* HfSiO₄ in Cmmm, (010) surface, 6.6 Å film: GGA-PBE electron affinity 5.1 eV
* BiSbTe₃ in P2/m, 2D form, 3 layers: PBE+D3 electron affinity 4.4 eV
* hexagonal diamond Si in P6₃/mmc, (0001) surface, 12.6 Å film, hydrogen-capped: HSE06@PBE electron affinity 3.5 eV
* K₂Sn₂AsSb in P3m1, (112̄0) surface, 4.3 Å film: GGA-PBE electron affinity 2.5 eV
* In2AlP2Sb in P-3m1, (11-20) surface, 3.8 Å film: GGA-PBEsol electron affinity 4.6 eV
* ordered In₀.₅Ga₀.₅P in P3m1, (112̄0) surface, 6.0 Å film: GGA-PBEsol electron affinity 4.5 eV
* SnPt₂S₆ (tin platinum sulfide) in C2/m, 2D form, 1 layer: HSE06@PBE electron affinity 4.4 eV
* YIn₂Cu₃O₆ (yttrium indium copper oxide) in C2/m, (010) surface, 10.1 Å film: GGA-PBE electron affinity 3.8 eV
* HfSSe in P2₁/m, 2D form, 1 layer: r2SCAN+rVV10 electron affinity 5.0 eV
* CuPt-ordered Ga2PAs in R3m, (11-20) surface, 4.0 Å film: PBE+D3(BJ) electron affinity 3.6 eV
* zinc-blende AlAs in F4̄3m, (110) surface, 18.1 Å film: MS2 electron affinity 4.4 eV; vs measured: AlAs (zincblende, F-43m): electron affinity 3.51 eV (298 K)
* diamond-cubic Ge in Fd3̄m, (111) surface, 9.8 Å film, hydrogen-capped: r²SCAN electron affinity 3.7 eV
* In₂AlAs₃ (indium aluminum arsenide) in I4̄m2, (100) surface, 6.4 Å film: RPBE+D3 electron affinity 4.5 eV
* α-MoCl3 in C2/m, sheet, 1 layer: rev-vdW-DF2 electron affinity 5.1 eV
* monoclinic GaAlO₃, (001) surface, 11.1 Å film: LDA electron affinity 5.1 eV
* HfSnO4 in Cmmm, (010) surface, 10.2 Å film: GGA-PBE electron affinity 6.0 eV